Simulation summary

Within hybrid DFT (HSE06), tetragonal K2NbO6Ta (space group P4/mmm) (remark: doubtful: it includes the strain energy of another functional's geometry) is found to have a total energy with respect to the Cm structure of 4.68 meV/atom.